DFT results

PBEsol run on Si: silicon with 2 As added and 3 Si removed, structure e3ff12 finished: energy referenced to the starting point = 0.00 eV